r²SCAN + spin-orbit coupling run on Ag5AsO4Se (space group P4/nmm, No. 129) finished: magnitude of the valence-band spin splitting = 0.00 meV, valence-band spin-splitting strength α_v = 0.00 eV Å, conduction-band spin splitting Δ_c = 0.00 meV, linear spin-splitting coefficient of the conduction band = 0.00 eV Å
r²SCAN+rVV10 run on C16H19BrN2O2 (space group P21, No. 4) finished: computed direct band gap = 3.31 eV
r²SCAN run on Y3CuSi3 (space group C2/m) finished: mean Bader charge on yttrium atoms = 1.54 e, mean Bader charge on copper atoms = -0.52 e, mean Bader charge on silicon atoms = -1.37 e
r²SCAN+rVV10 run on AgBr8Cd3 (space group C2/m, No. 12) finished: nearest-neighbour bond length d(Ag–Br) = 2.60 angstrom, nearest-neighbour bond length d(Cd–Br) = 2.73 angstrom